Be₂ZnP₆ [No. 2] was studied in the study of doping limits (r²SCAN, against HSE06's band edges), where its VBM-referenced Fermi energy at the hole-doping limit equals -0.50 eV and its n-type pinning energy below the CBM equals -0.65 eV.